Calculated properties

rhombohedral Ti₄UN₅ (R3̄m, no. 166), ion: Cu, by: interstitial
functional: the learned potential PET-OMat (on structures that it relaxed and DFT didn't)
Cu interstitial migration energy Em (machine learning interatomic potential): 0.64 eV